r2SCAN run on trigonal Bi₂Te (No. 164), wavelength: 250, thickness: 10 finished: 250 nm reflectivity = 58 %, −ε′/ε″ (250 nm) = 1.30, CIELAB lightness = 91, a* value = -1, color coordinate b* = 1, chroma in the L*a*b* color space = 1